Within r2SCAN, Al2SbAs [I-42d] is found to have an electron-phonon contribution to the band gap temperature coefficient at room temperature (fixed lattice) of -0.37 meV/K, an explicit (electron-phonon) part of the zero-point shift of Eg of -64 meV and an electron-phonon renormalization of the band gap at room temperature (fixed lattice) of -139 meV. Sr6GaN5 [P63/mcm] was studied in r2SCAN, where its lattice dilation term of the bandgap temperature coefficient at room temperature equals 0.06 meV/K, its zero-point lattice expansion (ZPLE) contribution to the band gap ZPR equals 10 meV and its ΔEg(300 K) from thermal expansion (incl. zero-point) equals 22 meV. AgAlTe2 [I-42d] was studied in r2SCAN, where its bandgap temperature coefficient dE_g/dT at room temperature equals -0.32 meV/K, its zero-point renormalisation (ZPR) of Eg equals -59 meV, its Eg(300 K) − Eg(static lattice) equals -123 meV, its Eg(300 K) − Eg(0 K) equals -64 meV and its directionally averaged high-frequency permittivity equals 7.60. Within r2SCAN, InSiTe3 [P-31m, No. 162] is found to have an electron-phonon contribution to the band gap temperature coefficient at room temperature (fixed lattice) of -0.19 meV/K, an explicit (electron-phonon) part of the zero-point shift of Eg of -33 meV and an electron-phonon renormalization of the band gap at room temperature (fixed lattice) of -78 meV.